Crystal & Space group & Case & Method & Workfunction [eV] \\
\hline
orthorhombic LaPdGa2Si (010) surface & Imm2 & film thickness 12.6 Å & optB88-vdW & 3.95 \\